First-principles data

When Li2RhGa (F-43m, cubic) is calculated with DFT (r2SCAN) (remark: doubtful: two programs disagree under PBEsol), the refractive index at 193 nm is 1.053.